DFT results

r2SCAN run on orthorhombic GeSi₂ (space group Imma), under 6 GPa pressure finished: calculated energy gap = 0.57 eV
PBE run on rock-salt AgCl, (110)-plane biaxial strain: -1.5% finished: calculated energy gap = 0.84 eV [measured: unstrained AgCl (Fm-3m): band gap = 3.2 eV (298 K)]
PBE run on orthorhombic Sr₂CaF₆ (space group Immm), (001)-plane biaxial strain: +2.4% finished: calculated energy gap = 6.90 eV
PBEsol run on monoclinic Fe₅CoNi₄ (space group P2/m), +1% (001) biaxial strain, out-of-plane dimension fixed finished: calculated energy gap = 0.00 eV